{"compound": "MgCd2ZnO4", "space_group": "Imma", "system": "magnesium-site aluminum (AlMg)", "method": "r²SCAN with HSE06 band edges", "remark": "further charges may be stable", "(0/+) charge transition level above the VBM [eV]": 1.92, "(0/+) charge transition level below the CBM [eV]": 0.01}